First-principles data

When Cu3Sr2Si5 (Ibam, orthorhombic) is calculated with DFT (r2SCAN), the plasma frequency is 3.75 eV, the rms Fermi velocity is 6.63 ×10⁵ m/s, the resistivity times mean free path is 25.4 ×10⁻¹⁶ Ω m², the lowest plasma frequency is 2.74 eV, the highest plasma frequency is 4.79 eV and the resistivity times mean free path along best axis is 16.1 ×10⁻¹⁶ Ω m².
We ran DFT (r2SCAN) on ReTm2Ba3O9 (P-3m1, trigonal) and found that its plasma frequency is 0.39 eV, its rms Fermi velocity is 0.91 ×10⁵ m/s, its resistivity times mean free path is 320 ×10⁻¹⁶ Ω m², its lowest plasma frequency is 0.27 eV, its highest plasma frequency is 0.44 eV and its resistivity times mean free path along best axis is 264 ×10⁻¹⁶ Ω m².
When PdSr2Si (Amm2, orthorhombic) is calculated with DFT (r2SCAN), the plasma frequency is 2.90 eV, the rms Fermi velocity is 4.18 ×10⁵ m/s, the resistivity times mean free path is 28.1 ×10⁻¹⁶ Ω m², the lowest plasma frequency is 1.30 eV, the highest plasma frequency is 4.54 eV and the resistivity times mean free path along best axis is 13.5 ×10⁻¹⁶ Ω m².
When SnNiLu (Pnma, orthorhombic) is calculated with DFT (r2SCAN), the plasma frequency is 3.86 eV, the rms Fermi velocity is 4.96 ×10⁵ m/s, the resistivity times mean free path is 17.2 ×10⁻¹⁶ Ω m², the lowest plasma frequency is 3.44 eV, the highest plasma frequency is 4.55 eV and the resistivity times mean free path along best axis is 12.1 ×10⁻¹⁶ Ω m².
When ScPtGa2 (Cmcm) is calculated with DFT (r2SCAN), the plasma frequency is 4.25 eV, the rms Fermi velocity is 5.79 ×10⁵ m/s, the resistivity times mean free path is 16.6 ×10⁻¹⁶ Ω m², the lowest plasma frequency is 3.66 eV, the highest plasma frequency is 4.99 eV and the resistivity times mean free path along best axis is 11.9 ×10⁻¹⁶ Ω m².
When In2TiTa2Se6 (C2/m) is calculated with r2SCAN+rVV10, the plasma frequency is 2.12 eV, the rms Fermi velocity is 3.70 ×10⁵ m/s, the resistivity times mean free path is 44.3 ×10⁻¹⁶ Ω m², the lowest plasma frequency is 1.29 eV, the highest plasma frequency is 3.07 eV and the resistivity times mean free path along best axis is 24.4 ×10⁻¹⁶ Ω m².
We ran DFT (r2SCAN) on Zn2IrTi (P21/m, monoclinic) and found that its plasma frequency is 3.92 eV, its rms Fermi velocity is 4.76 ×10⁵ m/s, its resistivity times mean free path is 16.7 ×10⁻¹⁶ Ω m², its lowest plasma frequency is 2.82 eV, its highest plasma frequency is 5.21 eV and its resistivity times mean free path along best axis is 11.0 ×10⁻¹⁶ Ω m².
We ran DFT (r2SCAN) on Zn4RuNb (F-43m, cubic) and found that its plasma frequency is 2.80 eV, its rms Fermi velocity is 2.97 ×10⁵ m/s and its resistivity times mean free path is 18.9 ×10⁻¹⁶ Ω m².
When ZnAg3Ba2Sb4 (P-4m2, tetragonal) is calculated with r2SCAN+rVV10, the plasma frequency is 4.25 eV, the rms Fermi velocity is 10.6 ×10⁵ m/s, the resistivity times mean free path is 32.6 ×10⁻¹⁶ Ω m², the lowest plasma frequency is 0.61 eV, the highest plasma frequency is 5.19 eV and the resistivity times mean free path along best axis is 22.2 ×10⁻¹⁶ Ω m².
When La6AsSe2S3 (C2/m) is calculated with r2SCAN+rVV10, the plasma frequency is 3.67 eV, the rms Fermi velocity is 5.47 ×10⁵ m/s, the resistivity times mean free path is 21.1 ×10⁻¹⁶ Ω m², the lowest plasma frequency is 3.19 eV, the highest plasma frequency is 3.90 eV and the resistivity times mean free path along best axis is 19.0 ×10⁻¹⁶ Ω m².
When Y2MgAg4Al3 (P-4m2) is calculated with DFT (r2SCAN), the plasma frequency is 5.31 eV, the rms Fermi velocity is 5.94 ×10⁵ m/s, the resistivity times mean free path is 10.9 ×10⁻¹⁶ Ω m², the lowest plasma frequency is 4.65 eV, the highest plasma frequency is 5.61 eV and the resistivity times mean free path along best axis is 9.51 ×10⁻¹⁶ Ω m².
We ran DFT (r2SCAN) on Zn2AuBa8 (C2/m, monoclinic) and found that its plasma frequency is 1.46 eV, its rms Fermi velocity is 2.23 ×10⁵ m/s, its resistivity times mean free path is 55.9 ×10⁻¹⁶ Ω m², its lowest plasma frequency is 1.19 eV, its highest plasma frequency is 1.73 eV and its resistivity times mean free path along best axis is 42.9 ×10⁻¹⁶ Ω m².
When ZnRuTa (Cmcm, orthorhombic) is calculated with DFT (r2SCAN), the plasma frequency is 5.00 eV, the rms Fermi velocity is 6.48 ×10⁵ m/s, the resistivity times mean free path is 13.7 ×10⁻¹⁶ Ω m², the lowest plasma frequency is 3.20 eV, the highest plasma frequency is 6.29 eV and the resistivity times mean free path along best axis is 9.51 ×10⁻¹⁶ Ω m².
We ran DFT (r2SCAN) on NiHf6P2 (P-62m, hexagonal) and found that its plasma frequency is 3.45 eV, its rms Fermi velocity is 3.58 ×10⁵ m/s, its resistivity times mean free path is 15.1 ×10⁻¹⁶ Ω m², its lowest plasma frequency is 2.03 eV, its highest plasma frequency is 5.24 eV and its resistivity times mean free path along best axis is 6.62 ×10⁻¹⁶ Ω m².
We ran DFT (r2SCAN) on Ho3Ni6Ga2 (Im-3m) and found that its plasma frequency is 2.20 eV, its rms Fermi velocity is 2.13 ×10⁵ m/s and its resistivity times mean free path is 24.8 ×10⁻¹⁶ Ω m².
When Nb14WAl (P4/mmm) is calculated with DFT (r2SCAN), the plasma frequency is 5.38 eV, the rms Fermi velocity is 4.22 ×10⁵ m/s, the resistivity times mean free path is 7.49 ×10⁻¹⁶ Ω m², the lowest plasma frequency is 5.32 eV, the highest plasma frequency is 5.52 eV and the resistivity times mean free path along best axis is 7.03 ×10⁻¹⁶ Ω m².
When GaCuPtIr (F-43m, cubic) is calculated with DFT (r2SCAN), the plasma frequency is 5.75 eV, the rms Fermi velocity is 7.26 ×10⁵ m/s and the resistivity times mean free path is 11.9 ×10⁻¹⁶ Ω m².
We ran DFT (r2SCAN) on Ni2Si (dinickel silicide) (Cmcm, orthorhombic) and found that its plasma frequency is 4.27 eV, its rms Fermi velocity is 3.60 ×10⁵ m/s, its resistivity times mean free path is 11.4 ×10⁻¹⁶ Ω m², its lowest plasma frequency is 3.55 eV, its highest plasma frequency is 4.61 eV and its resistivity times mean free path along best axis is 10.5 ×10⁻¹⁶ Ω m². In experiments on Ni2Si (Pnma), the plasma energy is 2.4 eV (optical).
When Ta2Te (P4/nmm, tetragonal) is calculated with r2SCAN+rVV10, the plasma frequency is 2.38 eV, the rms Fermi velocity is 2.32 ×10⁵ m/s, the resistivity times mean free path is 23.7 ×10⁻¹⁶ Ω m², the lowest plasma frequency is 1.68 eV, the highest plasma frequency is 2.66 eV and the resistivity times mean free path along best axis is 20.1 ×10⁻¹⁶ Ω m².
We ran DFT (r2SCAN) on Mg2Ni3Sn3 (P63/mcm) and found that its plasma frequency is 5.07 eV, its rms Fermi velocity is 6.42 ×10⁵ m/s, its resistivity times mean free path is 13.0 ×10⁻¹⁶ Ω m², its lowest plasma frequency is 5.07 eV, its highest plasma frequency is 5.08 eV and its resistivity times mean free path along best axis is 12.4 ×10⁻¹⁶ Ω m².
We ran DFT (r2SCAN) on Pd9MgSb2 (P4/mmm, tetragonal) and found that its plasma frequency is 2.30 eV, its rms Fermi velocity is 3.89 ×10⁵ m/s, its resistivity times mean free path is 40.1 ×10⁻¹⁶ Ω m², its lowest plasma frequency is 2.26 eV, its highest plasma frequency is 2.33 eV and its resistivity times mean free path along best axis is 38.5 ×10⁻¹⁶ Ω m².
When Sc3AuC (Imma) is calculated with DFT (r2SCAN), the plasma frequency is 2.27 eV, the rms Fermi velocity is 2.23 ×10⁵ m/s, the resistivity times mean free path is 25.6 ×10⁻¹⁶ Ω m², the lowest plasma frequency is 1.91 eV, the highest plasma frequency is 2.61 eV and the resistivity times mean free path along best axis is 20.6 ×10⁻¹⁶ Ω m².
We ran DFT (r2SCAN) on AuTa4C3 (P63/mmc, hexagonal) and found that its plasma frequency is 4.25 eV, its rms Fermi velocity is 4.62 ×10⁵ m/s, its resistivity times mean free path is 13.3 ×10⁻¹⁶ Ω m², its lowest plasma frequency is 3.08 eV, its highest plasma frequency is 4.73 eV and its resistivity times mean free path along best axis is 10.8 ×10⁻¹⁶ Ω m².
When CuNiHf (Cmcm, orthorhombic) is calculated with DFT (r2SCAN), the plasma frequency is 4.83 eV, the rms Fermi velocity is 5.29 ×10⁵ m/s, the resistivity times mean free path is 11.9 ×10⁻¹⁶ Ω m², the lowest plasma frequency is 4.17 eV, the highest plasma frequency is 5.54 eV and the resistivity times mean free path along best axis is 9.78 ×10⁻¹⁶ Ω m².